Pd6BiSb2 (space group P-62m) | DFT (r2SCAN) | avg. Bader charge (Pd): -0.23 e | avg. Bader charge (Bi): 0.45 e | avg. Bader charge (Sb): 0.47 e
Na2CaCuF6 (space group P2_1/c) | r²SCAN+U | energy above the convex hull: 55 meV atom⁻¹ | ρ: 3.40 g/cm^3
CaNi2Zn5 (space group Immm) | DFT (r2SCAN) | formation energy from the elements: -0.19 eV per atom
BiMg2HfO6 (space group R3) | DFT (r2SCAN) | Pugh's ratio B/G: 1.80 | longitudinal speed of sound: 5.74 km s⁻¹ | transverse speed of sound: 3.25 km s⁻¹ | average speed of sound: 3.61 km s⁻¹ | characteristic Debye temperature Θ: 470 K | glass limit of κ_lat: 1.3 W/(m·K)